CrPd₃Zn₂ in P4/mmm
functional: DFT-PBE
total magnetic moment per atom: 0.00 μB/atom

CaSc₂I₆ in P312
functional: r2SCAN+rVV10
calculated minimum direct band gap: 0.37 eV

CsFe₂Sb₂O₇ in P1
functional: r2SCAN+U
V/N: 17.5 Å3/atom

Mn₃ReO₆ in P2₁/c
functional: r2SCAN+rVV10
V/N: 10.4 Å3/atom

MnOF in C2/m
functional: r2SCAN+U
crystal density: 4.46 g/cm^3
energy relative to competing phases: 11 meV atom⁻¹

NdNbO₄ in Cmc2₁
functional: r2SCAN+rVV10
enthalpy of formation: -3.38 eV per atom

W₃S₁₄ in Cm
functional: r2SCAN+rVV10
total magnetic moment per atom: 0.00 μB/atom

TiBe₂Si in R3̄m
functional: DFT (r2SCAN)
enthalpy of formation: -0.28 eV per atom